{"formula": "noncentrosymmetric orthorhombic Pca2₁ polymorph of ZrO2", "case": "(011) thin film under -3% epitaxial strain, equal biaxial, single-domain, Cartesian 1 along the longest lattice vector, 3 along +P with fluorite as the zero of polarization", "xc": "r2SCAN+rVV10", "remark": "not checked against measurements", "piezoelectric constant e33 [C/m²]": -2.23, "piezoelectric constant e31 [C/m²]": -0.85, "piezoelectric constant e32 [C/m²]": -1.75, "piezoelectric constant e15 [C/m²]": 0.01, "piezoelectric constant e24 [C/m²]": 0.96}
{"formula": "polar Pca2₁ phase of Hf0.5Zr0.5O2 with 6.25 cat.% Ba and compensating vacancies on 3.12% of O sites", "case": "(111) film with ε_xx = ε_yy = +2% in the film plane, one quasirandom Hf15Zr15Ba2O62 supercell, monodomain, index 1 for the long axis, index 3 for the polarization direction relative to fluorite", "xc": "r²SCAN", "remark": "not checked against measurements; the polar phase is strongly distorted; functionals disagree widely", "piezoelectric constant e33 [C/m²]": -2.63}
{"formula": "hafnium-doped wurtzite AlN (6.25% of the cation sites) with 2.08% compensating cation vacancies", "case": "(0001) film, equibiaxial strain +3%, one SQS realization (Al44Hf3N48), single polarization domain", "xc": "GGA-PBEsol", "remark": "not checked against measurements", "piezoelectric constant e33 [C/m²]": 2.76, "piezoelectric constant e31 [C/m²]": -0.48, "piezoelectric constant e15 [C/m²]": -0.15, "piezoelectric constant e31,f of a clamped film [C/m²]": -1.94}
{"formula": "wurtzite Al0.75Sc0.25N with Zn on 4.17% of the cation sites and Si on 4.17% of the cation sites", "case": "stress-free, one quasi-random Al32Sc12Si2Zn2N48 cell, single domain", "xc": "r2SCAN+rVV10", "remark": "not checked against measurements", "piezoelectric constant e33 [C/m²]": 2.20, "piezoelectric constant e31 [C/m²]": -0.70, "piezoelectric constant e15 [C/m²]": -0.29, "piezoelectric constant e31,f of a clamped film [C/m²]": -1.83}
{"formula": "Sc- and Ta-codoped o-ZrO2 (Pca2₁), Sc at 12.5% and Ta at 12.5% of the cation sublattice", "case": "σ = 0, Zr24Sc4Ta4O64 SQS (one configuration), monodomain, direction 1 = longest axis, direction 3 = +P defined from the fluorite structure", "xc": "GGA-PBEsol", "remark": "not checked against measurements", "piezoelectric constant e33 [C/m²]": -1.54, "piezoelectric constant e31 [C/m²]": -1.92, "piezoelectric constant e32 [C/m²]": -1.81, "piezoelectric constant e15 [C/m²]": -0.34, "piezoelectric constant e24 [C/m²]": 0.75}
{"formula": "wurtzite Al0.67Sc0.33N with Mg on 8.33% of the cation sites and O on 8.33% of the anion sites", "case": "stress-free, one quasi-random Al28Sc16Mg4N44O4 cell, single domain", "xc": "HSE", "remark": "not checked against measurements", "piezoelectric constant e33 [C/m²]": 2.93, "piezoelectric constant e31 [C/m²]": -0.82, "piezoelectric constant e15 [C/m²]": -0.22, "piezoelectric constant e31,f of a clamped film [C/m²]": -2.98}
{"formula": "wurtzite AlN with Ga on 12.5% of the cation sites and La on 12.5% of the cation sites", "case": "stress-free, one quasi-random Al36Ga6La6N48 cell, single domain", "xc": "r²SCAN", "remark": "not checked against measurements", "piezoelectric constant e33 [C/m²]": 1.41, "piezoelectric constant e31 [C/m²]": -0.50, "piezoelectric constant e15 [C/m²]": -0.52, "piezoelectric constant e31,f of a clamped film [C/m²]": -0.98}
{"formula": "wurtzite-structure AlN alloyed with La at 25% cation-site occupancy, La atoms filling entire columns along c", "case": "fully relaxed Al36La12N48 supercell, single-domain", "xc": "HSE", "remark": "not checked against measurements", "piezoelectric constant e33 [C/m²]": 0.83, "piezoelectric constant e31 [C/m²]": -0.41, "piezoelectric constant e15 [C/m²]": -0.51, "piezoelectric constant e31,f of a clamped film [C/m²]": -0.62}
{"formula": "polar Pca2₁ phase of ZrO2 with 9.38 cat.% Pb and compensating vacancies on 4.69% of O sites", "case": "σ = 0, Zr29Pb3O61 SQS (one configuration), monodomain, direction 1 = longest axis, direction 3 = +P defined from the fluorite structure", "xc": "r2SCAN+rVV10", "remark": "not checked against measurements", "piezoelectric constant e33 [C/m²]": -1.65, "piezoelectric constant e31 [C/m²]": -1.78, "piezoelectric constant e32 [C/m²]": -2.58, "piezoelectric constant e15 [C/m²]": -0.29, "piezoelectric constant e24 [C/m²]": 0.62}
{"formula": "aluminum- and gallium-doped Pca2_1 Hf0.5Zr0.5O2 with the two dopants on 6.25% and 6.25% of the cation sites respectively and 3.12% of the O sites vacant for charge compensation", "case": "σ = 0, Hf14Zr14Al2Ga2O62 SQS (one configuration), monodomain, direction 1 = longest axis, direction 3 = +P defined from the fluorite structure", "xc": "r²SCAN", "remark": "not checked against measurements; the polar phase is strongly distorted", "piezoelectric constant e33 [C/m²]": -1.35, "piezoelectric constant e31 [C/m²]": -1.58, "piezoelectric constant e32 [C/m²]": -1.39, "piezoelectric constant e15 [C/m²]": -0.21, "piezoelectric constant e24 [C/m²]": 0.64}
{"formula": "lithium- and hafnium-codoped wurtzite GaN, with 8.33% and 16.7% of cation sites occupied, respectively", "case": "zero pressure, one Ga36Hf8Li4N48 SQS, single-domain state", "xc": "r2SCAN+rVV10", "remark": "not checked against measurements", "piezoelectric constant e33 [C/m²]": 1.59, "piezoelectric constant e31 [C/m²]": -0.43, "piezoelectric constant e15 [C/m²]": -0.29, "piezoelectric constant e31,f of a clamped film [C/m²]": -1.09}
{"formula": "polar orthorhombic (Pca21) Hf0.5Zr0.5O2 with La on 3.12% of the cation sites, Gd on 3.12% of the cation sites and compensating vacancies on 1.56% of the O sites", "case": "stress-free, one quasi-random Hf15Zr15LaGdO63 cell, single domain, axis 1 the long one and 3 along the polarization as counted from fluorite", "xc": "HSE", "remark": "not checked against measurements", "piezoelectric constant e33 [C/m²]": -1.38, "piezoelectric constant e31 [C/m²]": -1.74, "piezoelectric constant e32 [C/m²]": -1.66, "piezoelectric constant e15 [C/m²]": -0.29, "piezoelectric constant e24 [C/m²]": 0.55}